Computed values

crystal	symmetry	theory	electronic DOS in a window of about ±0.4 eV centered on the Fermi energy [states/eV per atom]	spin polarization near the Fermi level [%]	largest single-site spin moment (m_max) [μ_B]
CsNpCuS3	Cmcm	DFT (PBEsol)	0.999	99.99	2.921